Relaxed structures from a DFT study of C substituting for Si at the coincidence interface of C54 TiSi2(001) with Ru(0001)

They can include metastable forms and reference structures, such as a clean host or a free molecule. Learned potentials proposed many of the starting structures, and made any amorphous part.

A periodic cell (CRu48Si55Ti28), relaxed in r2SCAN with the first 24 atoms held:
132
Lattice="9.5153 0 0 4.7153 8.2648 0 -1.969 -2.0813 23.2306" pbc="T T T"
Ru 2.445 -1.379 18.909
Ru 7.202 -1.379 18.909
Ru 4.803 2.753 18.909
Ru 9.56 2.753 18.909
Ru 0.071 0.02 18.952
Ru 4.828 0.02 18.952
Ru 2.451 1.391 18.99
Ru 7.209 1.391 18.99
Ru 2.429 4.152 18.952
Ru 7.186 4.152 18.952
Ru 4.808 5.523 18.99
Ru 9.566 5.523 18.99
Si -0.658 -1.303 20.881
Si 4.1 -1.303 20.881
Si 1.756 -0.006 20.886
Si 6.514 -0.006 20.886
Si 1.7 2.829 20.881
Si 6.458 2.829 20.881
Si 4.114 4.127 20.886
Si 8.872 4.127 20.886
Ti 4.128 1.396 21.057
Ti 8.885 1.396 21.057
Ti 6.485 5.529 21.057
Ti 11.243 5.529 21.057
Si 0.181 0.073 2.02
Si 4.931 0.079 2.004
Ti 2.589 1.469 2.024
Ti 7.349 1.468 2.027
Si 5.006 2.867 2.025
Si 9.764 2.864 2.03
Si 2.54 4.203 2.017
Si 7.294 4.203 2.025
Ti 4.952 5.598 2.031
Ti 9.713 5.601 2.027
Si 7.361 6.997 2.025
Si 12.129 6.992 2.017
Si 3.812 0.794 4.141
Si 8.571 0.779 4.149
Si 10.92 4.895 4.143
Si 8.482 6.249 4.146
Ti 10.876 7.652 4.115
Si 1.363 2.119 4.159
Si 6.117 2.117 4.161
Ti 3.764 3.521 4.156
Ti 8.519 3.508 4.168
Si 6.168 4.919 4.161
Si 3.722 6.259 4.162
Ti 6.124 7.654 4.161
Si 6.216 0.791 6.247
Si 10.941 6.266 6.24
Ti 8.491 7.656 6.234
Si 1.454 0.796 6.286
Si 3.769 2.105 6.301
Si 8.48 2.072 6.322
Ti 6.155 3.522 6.282
Ti 10.925 3.514 6.281
Si 3.815 4.917 6.291
Si 8.548 4.909 6.281
Si 6.084 6.255 6.306
Ti 13.252 7.662 6.285
Si 9.698 6.828 8.177
Si 2.577 -0.01 8.402
Si 7.364 2.772 8.419
Si 2.629 2.856 8.42
Si 4.928 4.122 8.416
Si 9.678 4.13 8.399
Ti 12.084 5.548 8.434
Si 4.891 7.026 8.442
Ti 5.015 1.339 8.469
Ti 9.778 1.448 8.457
Ti 7.319 5.547 8.455
C 5.993 -0.657 9.549
Ti 7.216 1.231 10.426
Ti 9.633 5.624 10.435
Ti 2.51 1.427 10.48
Ti 4.847 5.556 10.493
Si 0.115 0.094 10.661
Si 4.938 2.747 10.666
Si 9.625 2.747 10.688
Si 2.449 4.211 10.676
Si 7.26 4.182 10.674
Si 7.256 6.881 10.678
Si 11.999 6.826 10.773
Si 4.816 0.096 10.863
Ru 1.67 0.03 12.568
Ru 1.661 2.766 12.601
Ru 6.431 2.761 12.589
Ru 4.025 4.155 12.564
Ru 8.795 4.168 12.564
Ru 6.37 5.533 12.645
Ru 4.026 6.911 12.626
Ru 8.768 6.884 12.634
Ru 6.439 0.063 12.692
Ru 4.006 1.429 12.698
Ru 8.752 1.406 12.652
Ru 11.115 5.537 12.652
Ru 2.428 1.391 14.734
Ru 9.576 2.775 14.744
Ru 7.192 4.155 14.742
Ru 4.793 5.525 14.724
Ru 9.553 5.523 14.735
Ru 0.076 0.035 14.753
Ru 4.822 0.025 14.772
Ru 7.205 1.417 14.761
Ru 4.829 2.786 14.754
Ru 2.437 4.15 14.753
Ru 7.157 6.904 14.756
Ru 11.936 6.891 14.757
Ru -0.711 -1.364 16.817
Ru 4.04 -1.371 16.817
Ru 1.662 0.015 16.817
Ru 6.424 0.015 16.817
Ru 4.018 1.393 16.84
Ru 8.785 1.391 16.838
Ru 1.643 2.768 16.815
Ru 6.402 2.776 16.818
Ru 4.023 4.149 16.813
Ru 8.779 4.146 16.812
Ru 6.377 5.517 16.839
Ru 11.135 5.515 16.839
Si 0.57 -1.991 23.138
Si 5.328 -1.989 23.137
Ti 2.991 -0.602 23.094
Ti 7.75 -0.606 23.098
Si 0.657 0.775 23.128
Si 5.415 0.775 23.13
Si 2.927 2.141 23.141
Si 7.684 2.14 23.141
Ti 5.35 3.526 23.099
Ti 10.108 3.526 23.094
Si 3.013 4.904 23.128
Si 7.771 4.905 23.126

A periodic cell (CRu48Si55Ti28), relaxed in r2SCAN with the first 24 atoms held:
132
Lattice="9.5153 0 0 4.7153 8.2648 0 -1.969 -2.0813 23.2306" pbc="T T T"
Ru 2.445 -1.379 18.909
Ru 7.202 -1.379 18.909
Ru 4.803 2.753 18.909
Ru 9.56 2.753 18.909
Ru 0.071 0.02 18.952
Ru 4.828 0.02 18.952
Ru 2.451 1.391 18.99
Ru 7.209 1.391 18.99
Ru 2.429 4.152 18.952
Ru 7.186 4.152 18.952
Ru 4.808 5.523 18.99
Ru 9.566 5.523 18.99
Si -0.658 -1.303 20.881
Si 4.1 -1.303 20.881
Si 1.756 -0.006 20.886
Si 6.514 -0.006 20.886
Si 1.7 2.829 20.881
Si 6.458 2.829 20.881
Si 4.114 4.127 20.886
Si 8.872 4.127 20.886
Ti 4.128 1.396 21.057
Ti 8.885 1.396 21.057
Ti 6.485 5.529 21.057
Ti 11.243 5.529 21.057
Si 0.17 0.07 2.012
Si 4.936 0.064 2.022
Ti 2.587 1.458 2.031
Ti 7.347 1.46 2.034
Si 5.004 2.858 2.033
Si 9.76 2.858 2.026
Si 2.535 4.196 2.027
Si 7.294 4.194 2.019
Ti 4.95 5.592 2.026
Ti 9.711 5.59 2.028
Si 7.368 6.981 2.015
Si 12.118 6.988 2.028
Si 1.357 2.124 4.148
Si 3.711 6.243 4.149
Si 8.472 6.23 4.146
Ti 6.117 7.637 4.118
Si 3.801 0.771 4.154
Si 8.562 0.761 4.166
Si 6.11 2.098 4.163
Ti 3.758 3.508 4.173
Ti 8.514 3.495 4.157
Si 6.161 4.899 4.156
Si 10.917 4.899 4.166
Ti 10.871 7.628 4.163
Si 6.077 6.217 6.232
Ti 8.5 7.624 6.246
Si 1.362 0.749 6.259
Si 6.202 0.757 6.304
Si 3.727 2.093 6.298
Si 8.475 2.087 6.303
Ti 6.133 3.491 6.281
Ti 10.879 3.494 6.291
Si 3.805 4.939 6.316
Si 8.523 4.9 6.289
Si 10.832 6.22 6.295
Ti 13.265 7.617 6.29
Si 2.541 0.087 8.229
Si 7.382 -0.056 8.448
Si 2.585 2.829 8.437
Si 7.352 2.855 8.422
Si 9.644 4.122 8.41
Si 4.887 4.165 8.394
Ti 7.27 5.6 8.445
Si 9.687 6.984 8.413
Ti 4.952 1.42 8.465
Ti 9.712 1.405 8.459
Ti 12.01 5.519 8.452
C 1.453 -0.765 9.52
Ti 4.909 5.742 10.354
Ti 2.481 1.32 10.479
Ti 7.268 1.429 10.502
Ti 9.613 5.547 10.475
Si 4.888 0.086 10.681
Si 4.867 2.777 10.679
Si 9.68 2.755 10.675
Si 2.495 4.19 10.674
Si 7.183 4.206 10.672
Si 12.001 6.872 10.668
Si 0.127 0.127 10.767
Si 7.31 6.783 10.848
Ru 4.037 4.182 12.54
Ru 6.437 0.033 12.573
Ru 1.669 2.769 12.597
Ru 6.412 2.77 12.604
Ru 8.781 4.165 12.566
Ru 4.032 6.902 12.577
Ru 8.807 6.921 12.643
Ru 1.665 0.077 12.69
Ru 4.004 1.406 12.66
Ru 8.774 1.421 12.685
Ru 6.351 5.524 12.652
Ru 11.131 5.539 12.65
Ru 7.192 1.396 14.732
Ru 4.812 2.784 14.741
Ru 2.441 4.162 14.737
Ru 4.785 5.538 14.723
Ru 9.556 5.525 14.728
Ru 0.063 0.025 14.766
Ru 4.838 0.041 14.763
Ru 2.448 1.415 14.76
Ru 9.577 2.788 14.755
Ru 7.196 4.154 14.752
Ru 7.176 6.897 14.755
Ru 11.927 6.904 14.753
Ru -0.716 -1.366 16.814
Ru 4.048 -1.363 16.816
Ru 1.665 0.017 16.817
Ru 6.424 0.017 16.817
Ru 4.026 1.396 16.84
Ru 8.776 1.393 16.84
Ru 1.641 2.78 16.815
Ru 6.401 2.77 16.813
Ru 4.023 4.151 16.811
Ru 8.779 4.152 16.816
Ru 6.374 5.517 16.836
Ru 11.138 5.52 16.839
Si 0.568 -1.997 23.14
Si 5.324 -1.996 23.141
Ti 2.989 -0.611 23.1
Ti 7.747 -0.611 23.095
Si 0.655 0.767 23.131
Si 5.41 0.765 23.131
Si 2.922 2.132 23.142
Si 7.68 2.133 23.14
Ti 5.347 3.517 23.095
Ti 10.104 3.52 23.099
Si 3.011 4.898 23.125
Si 7.767 4.9 23.129

A periodic cell (CRu48Si55Ti28), relaxed in r2SCAN with the first 24 atoms held:
132
Lattice="9.5153 0 0 4.7153 8.2648 0 -1.969 -2.0813 23.2306" pbc="T T T"
Ru 2.445 -1.379 18.909
Ru 7.202 -1.379 18.909
Ru 4.803 2.753 18.909
Ru 9.56 2.753 18.909
Ru 0.071 0.02 18.952
Ru 4.828 0.02 18.952
Ru 2.451 1.391 18.99
Ru 7.209 1.391 18.99
Ru 2.429 4.152 18.952
Ru 7.186 4.152 18.952
Ru 4.808 5.523 18.99
Ru 9.566 5.523 18.99
Si -0.658 -1.303 20.881
Si 4.1 -1.303 20.881
Si 1.756 -0.006 20.886
Si 6.514 -0.006 20.886
Si 1.7 2.829 20.881
Si 6.458 2.829 20.881
Si 4.114 4.127 20.886
Si 8.872 4.127 20.886
Ti 4.128 1.396 21.057
Ti 8.885 1.396 21.057
Ti 6.485 5.529 21.057
Ti 11.243 5.529 21.057
Si 0.162 0.091 2.027
Si 4.92 0.093 2.028
Ti 2.577 1.486 2.04
Ti 7.335 1.485 2.036
Si 4.99 2.884 2.034
Si 9.748 2.884 2.033
Si 2.519 4.225 2.028
Si 7.277 4.225 2.025
Ti 4.933 5.62 2.036
Ti 9.692 5.619 2.041
Si 7.347 7.017 2.035
Si 12.105 7.015 2.034
Si 3.792 0.811 4.169
Si 8.553 0.81 4.158
Si 1.345 2.159 4.164
Si 6.108 2.151 4.161
Ti 3.749 3.551 4.165
Ti 8.504 3.552 4.163
Si 10.908 4.948 4.17
Si 6.151 4.951 4.16
Si 3.705 6.29 4.162
Si 8.459 6.29 4.168
Ti 6.107 7.685 4.169
Ti 10.86 7.681 4.167
Si 1.403 0.828 6.294
Si 6.17 0.821 6.301
Si 3.715 2.144 6.298
Si 8.473 2.148 6.293
Ti 6.107 3.552 6.273
Ti 10.867 3.556 6.297
Si 3.762 4.963 6.291
Si 8.51 4.959 6.299
Si 6.068 6.272 6.303
Si 10.813 6.28 6.305
Ti 8.478 7.689 6.301
Ti 13.231 7.683 6.291
Si 2.536 0.097 8.421
Si 7.291 0.056 8.435
Si 2.589 2.937 8.417
Si 7.35 2.856 8.351
Si 4.866 4.19 8.4
Si 9.639 4.2 8.42
Ti 12.044 5.631 8.447
Si 4.928 7.041 8.411
Ti 4.953 1.492 8.463
Ti 9.702 1.482 8.461
Si 9.699 7.022 8.459
Ti 7.283 5.611 8.555
Ti 7.273 1.519 10.523
Ti 2.539 1.556 10.498
Ti 9.423 5.542 10.531
Ti 4.931 5.605 10.492
C 7.077 5.336 10.575
Si 0.11 0.143 10.695
Si 4.898 0.141 10.688
Si 4.985 2.831 10.684
Si 9.656 2.805 10.7
Si 2.437 4.282 10.674
Si 11.998 6.884 10.693
Si 7.347 7.221 10.699
Ru 4.041 4.139 12.526
Ru 1.662 0.033 12.6
Ru 6.454 0.003 12.562
Ru 1.673 2.757 12.621
Ru 8.764 4.098 12.625
Ru 6.509 5.46 12.58
Ru 11.126 5.508 12.649
Ru 4.022 6.886 12.593
Ru 4.025 1.38 12.67
Ru 8.78 1.4 12.659
Ru 6.416 2.747 12.667
Ru 8.8 6.913 12.663
Ru 2.445 1.384 14.739
Ru 7.204 1.378 14.742
Ru 4.818 2.76 14.748
Ru 9.584 2.771 14.748
Ru 2.448 4.148 14.745
Ru 7.189 4.142 14.743
Ru 4.818 5.514 14.701
Ru 9.562 5.507 14.744
Ru 7.167 6.882 14.73
Ru 11.942 6.881 14.739
Ru 0.076 0.005 14.75
Ru 4.851 0.015 14.757
Ru -0.708 -1.378 16.811
Ru 4.043 -1.371 16.806
Ru 1.666 0.005 16.815
Ru 6.43 -0.001 16.814
Ru 4.022 1.381 16.84
Ru 8.786 1.379 16.833
Ru 1.651 2.762 16.818
Ru 6.403 2.764 16.819
Ru 4.03 4.144 16.803
Ru 8.774 4.138 16.815
Ru 6.382 5.512 16.833
Ru 11.142 5.513 16.839
Si 0.566 -1.976 23.143
Si 5.324 -1.978 23.142
Ti 2.99 -0.591 23.102
Ti 7.745 -0.591 23.102
Si 0.655 0.789 23.136
Si 5.413 0.791 23.136
Si 2.924 2.155 23.142
Si 7.681 2.156 23.144
Ti 5.347 3.541 23.101
Ti 10.105 3.54 23.101
Si 3.013 4.922 23.135
Si 7.77 4.921 23.137

A periodic cell (CRu48Si55Ti28), relaxed in r2SCAN with the first 24 atoms held:
132
Lattice="9.5153 0 0 4.7153 8.2648 0 -1.969 -2.0813 23.2306" pbc="T T T"
Ru 2.445 -1.379 18.909
Ru 7.202 -1.379 18.909
Ru 4.803 2.753 18.909
Ru 9.56 2.753 18.909
Ru 0.071 0.02 18.952
Ru 4.828 0.02 18.952
Ru 2.451 1.391 18.99
Ru 7.209 1.391 18.99
Ru 2.429 4.152 18.952
Ru 7.186 4.152 18.952
Ru 4.808 5.523 18.99
Ru 9.566 5.523 18.99
Si -0.658 -1.303 20.881
Si 4.1 -1.303 20.881
Si 1.756 -0.006 20.886
Si 6.514 -0.006 20.886
Si 1.7 2.829 20.881
Si 6.458 2.829 20.881
Si 4.114 4.127 20.886
Si 8.872 4.127 20.886
Ti 4.128 1.396 21.057
Ti 8.885 1.396 21.057
Ti 6.485 5.529 21.057
Ti 11.243 5.529 21.057
Si 0.202 0.153 2.031
Si 4.958 0.154 2.031
Ti 2.616 1.547 2.043
Ti 7.372 1.549 2.037
Si 5.026 2.946 2.038
Si 9.787 2.944 2.037
Si 2.559 4.283 2.036
Si 7.316 4.287 2.033
Ti 4.975 5.679 2.04
Ti 9.733 5.679 2.044
Si 7.39 7.077 2.038
Si 12.147 7.078 2.034
Si 3.857 0.915 4.168
Si 8.608 0.921 4.16
Si 1.411 2.263 4.176
Si 6.165 2.266 4.163
Ti 3.807 3.657 4.179
Ti 8.569 3.657 4.17
Si 6.215 5.049 4.172
Si 10.972 5.047 4.178
Si 3.764 6.382 4.17
Si 8.521 6.386 4.178
Ti 6.162 7.783 4.168
Ti 10.925 7.781 4.165
Ti 3.84 -0.472 6.307
Ti 8.602 -0.465 6.274
Si 1.483 0.935 6.3
Si 6.237 0.935 6.28
Si 3.773 2.263 6.3
Si 8.543 2.266 6.303
Ti 6.18 3.669 6.303
Ti 10.94 3.667 6.315
Si 3.817 5.083 6.34
Si 8.611 5.064 6.313
Si 6.137 6.391 6.304
Si 10.922 6.391 6.323
Si 7.37 0.245 8.337
Si 2.615 0.175 8.424
Ti 5.019 1.643 8.427
Si 2.66 3.031 8.439
Si 7.426 3.04 8.436
Si 4.97 4.338 8.446
Ti 7.364 5.732 8.448
Si 4.999 7.168 8.441
Si 9.792 7.186 8.427
Ti 9.778 1.621 8.459
Si 9.728 4.347 8.471
Ti 12.129 5.803 8.598
Ti 2.553 1.581 10.516
Ti 7.298 1.567 10.511
Ti 4.833 5.765 10.532
Si 4.878 0.264 10.608
Ti 9.862 5.869 10.556
Si 0.161 0.215 10.653
Si 4.956 2.885 10.661
Si 9.705 2.89 10.681
Si 2.513 4.251 10.697
Si 7.286 4.369 10.669
Si 7.344 7.002 10.667
C 12.016 6.472 11.026
Ru 6.424 -0.137 12.362
Ru 8.78 4.124 12.546
Ru 3.938 6.861 12.531
Ru 1.662 -0.034 12.551
Ru 8.776 1.334 12.638
Ru 1.641 2.713 12.645
Ru 6.41 2.721 12.607
Ru 4.033 4.087 12.56
Ru 4.027 1.327 12.663
Ru 11.175 5.445 12.694
Ru 6.387 5.469 12.659
Ru 8.743 6.861 12.661
Ru 0.06 -0.027 14.735
Ru 4.85 -0.02 14.739
Ru 2.433 1.346 14.736
Ru 7.184 1.324 14.708
Ru 4.812 2.721 14.743
Ru 9.559 2.731 14.744
Ru 7.189 4.105 14.741
Ru 4.781 5.506 14.715
Ru 9.539 5.488 14.745
Ru 2.438 4.092 14.771
Ru 7.156 6.858 14.75
Ru 11.927 6.866 14.769
Ru -0.714 -1.387 16.814
Ru 4.038 -1.382 16.816
Ru 1.653 -0.013 16.807
Ru 6.418 -0.006 16.812
Ru 4.023 1.361 16.836
Ru 8.773 1.362 16.834
Ru 1.637 2.736 16.817
Ru 6.401 2.737 16.805
Ru 4.03 4.121 16.813
Ru 8.771 4.119 16.808
Ru 6.373 5.493 16.834
Ru 11.133 5.495 16.84
Si 0.594 -1.927 23.145
Si 5.352 -1.929 23.144
Ti 3.018 -0.542 23.104
Ti 7.775 -0.542 23.104
Si 0.683 0.839 23.135
Si 5.441 0.841 23.133
Si 2.952 2.206 23.144
Si 7.709 2.204 23.146
Ti 5.375 3.591 23.105
Ti 10.132 3.588 23.105
Si 3.039 4.971 23.132
Si 7.798 4.97 23.134

A periodic cell (CRu48Si55Ti28), relaxed in r2SCAN with the first 24 atoms held:
132
Lattice="9.5153 0 0 4.7153 8.2648 0 -1.969 -2.0813 23.2306" pbc="T T T"
Ru 2.445 -1.379 18.909
Ru 7.202 -1.379 18.909
Ru 4.803 2.753 18.909
Ru 9.56 2.753 18.909
Ru 0.071 0.02 18.952
Ru 4.828 0.02 18.952
Ru 2.451 1.391 18.99
Ru 7.209 1.391 18.99
Ru 2.429 4.152 18.952
Ru 7.186 4.152 18.952
Ru 4.808 5.523 18.99
Ru 9.566 5.523 18.99
Si -0.658 -1.303 20.881
Si 4.1 -1.303 20.881
Si 1.756 -0.006 20.886
Si 6.514 -0.006 20.886
Si 1.7 2.829 20.881
Si 6.458 2.829 20.881
Si 4.114 4.127 20.886
Si 8.872 4.127 20.886
Ti 4.128 1.396 21.057
Ti 8.885 1.396 21.057
Ti 6.485 5.529 21.057
Ti 11.243 5.529 21.057
Si 0.182 0.122 2.04
Si 4.948 0.118 2.039
Ti 2.603 1.511 2.048
Si 5.017 2.909 2.048
Si 9.777 2.909 2.037
Si 2.544 4.249 2.039
Si 7.295 4.255 2.027
Ti 9.714 5.644 2.045
Si 7.369 7.044 2.039
Ti 7.361 1.513 2.053
Ti 4.951 5.653 2.054
Si 12.127 7.045 2.053
Si 3.838 0.859 4.177
Si 8.588 0.855 4.2
Si 1.38 2.196 4.173
Si 6.142 2.19 4.181
Ti 3.782 3.601 4.186
Ti 8.543 3.608 4.155
Si 6.185 4.996 4.168
Si 10.951 5.004 4.172
Si 8.495 6.343 4.171
Si 3.737 6.354 4.207
Ti 6.142 7.732 4.175
Ti 10.901 7.736 4.198
Ti 3.816 -0.53 6.312
Si 1.449 0.864 6.314
Si 3.751 2.185 6.313
Si 8.523 2.259 6.27
Ti 6.148 3.602 6.28
Ti 10.928 3.598 6.295
Si 3.803 5.012 6.321
Si 8.579 5.013 6.301
Si 6.125 6.321 6.303
Si 10.857 6.318 6.321
Ti 8.503 -0.495 6.417
Si 6.256 0.827 6.387
C 7.315 0.427 8.097
Si 2.565 0.073 8.436
Ti 9.634 1.436 8.438
Ti 5.004 1.481 8.435
Si 2.584 2.906 8.43
Si 7.356 2.951 8.401
Si 4.916 4.196 8.415
Si 9.693 4.19 8.419
Si 9.706 7.028 8.443
Ti 7.322 5.615 8.468
Ti 12.104 5.715 8.483
Si 5.023 7.004 8.451
Ti 7.255 1.167 10.159
Ti 2.515 1.5 10.516
Ti 4.869 5.578 10.518
Ti 9.596 5.592 10.505
Si 0.145 0.077 10.683
Si 4.835 0.097 10.671
Si 4.964 2.732 10.663
Si 9.595 2.728 10.675
Si 2.461 4.213 10.659
Si 7.226 4.196 10.684
Si 7.253 6.923 10.681
Si 12.021 6.777 10.799
Ru 6.427 0.013 12.545
Ru 1.672 -0.007 12.577
Ru 4.024 1.359 12.648
Ru 8.748 1.36 12.618
Ru 1.642 2.741 12.605
Ru 6.444 2.711 12.552
Ru 4.021 4.115 12.551
Ru 8.781 4.121 12.57
Ru 4.036 6.866 12.649
Ru 8.767 6.87 12.607
Ru 6.379 5.503 12.665
Ru 11.126 5.469 12.666
Ru 0.075 0.017 14.743
Ru 4.835 -0.002 14.748
Ru 2.441 1.372 14.722
Ru 7.194 1.37 14.711
Ru 9.566 2.736 14.738
Ru 4.828 2.751 14.724
Ru 2.438 4.123 14.749
Ru 7.187 4.12 14.737
Ru 4.797 5.493 14.732
Ru 9.546 5.505 14.73
Ru 11.923 6.881 14.741
Ru 7.171 6.882 14.75
Ru -0.713 -1.379 16.806
Ru 4.044 -1.377 16.814
Ru 1.661 0.003 16.811
Ru 6.424 0.003 16.806
Ru 4.023 1.376 16.831
Ru 8.772 1.376 16.834
Ru 6.403 2.748 16.806
Ru 1.642 2.753 16.809
Ru 4.023 4.127 16.811
Ru 8.776 4.13 16.805
Ru 6.38 5.502 16.835
Ru 11.135 5.503 16.834
Si 0.58 -1.954 23.148
Ti 3.005 -0.569 23.107
Ti 7.762 -0.569 23.105
Si 0.67 0.812 23.137
Si 5.427 0.811 23.14
Si 7.696 2.178 23.145
Ti 5.362 3.565 23.105
Ti 10.12 3.564 23.11
Si 3.028 4.945 23.14
Si 7.786 4.945 23.139
Si 5.337 -1.955 23.152
Si 2.939 2.177 23.152

A periodic cell (CRu48Si55Ti28), relaxed in r2SCAN with the first 24 atoms held:
132
Lattice="9.5153 0 0 4.7153 8.2648 0 -1.969 -2.0813 23.2306" pbc="T T T"
Ru 2.445 -1.379 18.909
Ru 7.202 -1.379 18.909
Ru 4.803 2.753 18.909
Ru 9.56 2.753 18.909
Ru 0.071 0.02 18.952
Ru 4.828 0.02 18.952
Ru 2.451 1.391 18.99
Ru 7.209 1.391 18.99
Ru 2.429 4.152 18.952
Ru 7.186 4.152 18.952
Ru 4.808 5.523 18.99
Ru 9.566 5.523 18.99
Si -0.658 -1.303 20.881
Si 4.1 -1.303 20.881
Si 1.756 -0.006 20.886
Si 6.514 -0.006 20.886
Si 1.7 2.829 20.881
Si 6.458 2.829 20.881
Si 4.114 4.127 20.886
Si 8.872 4.127 20.886
Ti 4.128 1.396 21.057
Ti 8.885 1.396 21.057
Ti 6.485 5.529 21.057
Ti 11.243 5.529 21.057
Si 0.168 0.051 2.049
Si 4.927 0.052 2.032
Ti 2.583 1.449 2.046
Si 5.001 2.84 2.033
Si 9.752 2.846 2.047
Si 2.519 4.187 2.03
Si 7.278 4.187 2.045
Si 7.348 6.977 2.047
Si 12.114 6.974 2.046
Ti 7.347 1.44 2.056
Ti 4.937 5.58 2.055
Ti 9.694 5.582 2.051
Si 3.79 0.737 4.172
Si 8.551 0.731 4.212
Si 1.336 2.076 4.175
Si 6.102 2.088 4.168
Ti 3.741 3.471 4.152
Ti 8.503 3.481 4.189
Si 6.146 4.891 4.184
Si 10.907 4.885 4.174
Si 3.698 6.228 4.197
Si 8.45 6.225 4.18
Ti 6.099 7.609 4.2
Ti 10.858 7.615 4.174
Si 1.428 0.759 6.319
Si 6.169 0.762 6.296
Si 3.712 2.066 6.302
Si 8.488 2.073 6.332
Ti 6.142 3.48 6.282
Ti 10.874 3.485 6.295
Si 3.769 4.818 6.257
Si 8.533 4.899 6.316
Si 10.837 6.217 6.31
Ti 8.471 7.614 6.314
Si 6.032 6.254 6.399
Ti 13.297 7.568 6.418
C 4.944 6.607 8.101
Si 2.582 0.039 8.44
Si 7.263 0.062 8.44
Si 2.599 2.872 8.424
Si 7.367 2.871 8.431
Si 4.908 4.105 8.388
Si 9.694 4.163 8.425
Ti 12.158 5.621 8.415
Si 9.723 6.992 8.442
Ti 4.966 1.447 8.465
Ti 9.708 1.354 8.491
Ti 7.27 5.583 8.457
Ti 4.906 5.868 10.169
Ti 2.493 1.46 10.503
Ti 7.231 1.482 10.521
Ti 9.623 5.567 10.513
Si 2.529 4.278 10.645
Si 4.859 0.098 10.681
Si 4.884 2.796 10.681
Si 9.663 2.81 10.666
Si 7.176 4.273 10.68
Si 7.308 6.945 10.68
Si 12.007 6.921 10.672
Si 0.098 0.233 10.794
Ru 4.045 4.197 12.514
Ru 1.685 0.044 12.612
Ru 6.422 0.037 12.571
Ru 1.657 2.785 12.601
Ru 6.409 2.792 12.6
Ru 8.776 4.166 12.568
Ru 11.144 5.54 12.634
Ru 6.351 5.552 12.611
Ru 4.029 6.903 12.572
Ru 8.78 6.915 12.617
Ru 4.018 1.398 12.664
Ru 8.768 1.436 12.686
Ru 0.071 0.025 14.745
Ru 2.439 1.408 14.732
Ru 7.184 1.402 14.73
Ru 4.807 2.787 14.735
Ru 2.445 4.162 14.732
Ru 7.189 4.176 14.737
Ru 4.796 5.535 14.705
Ru 9.559 5.532 14.72
Ru 7.173 6.896 14.74
Ru 11.936 6.91 14.737
Ru 4.835 0.029 14.753
Ru 9.579 2.79 14.751
Ru -0.71 -1.367 16.807
Ru 4.044 -1.364 16.811
Ru 1.665 0.018 16.808
Ru 6.422 0.015 16.812
Ru 4.023 1.394 16.836
Ru 8.777 1.394 16.834
Ru 1.646 2.776 16.813
Ru 6.399 2.776 16.804
Ru 4.024 4.155 16.806
Ru 8.777 4.152 16.809
Ru 6.373 5.523 16.833
Ru 11.139 5.524 16.831
Ti 2.982 -0.625 23.104
Ti 7.74 -0.623 23.11
Si 0.649 0.757 23.137
Si 5.405 0.759 23.145
Ti 5.339 3.509 23.108
Ti 10.098 3.51 23.105
Si 3.007 4.891 23.144
Si 7.763 4.888 23.14
Si 0.559 -2.01 23.151
Si 5.316 -2.01 23.153
Si 2.918 2.124 23.151
Si 7.672 2.123 23.151
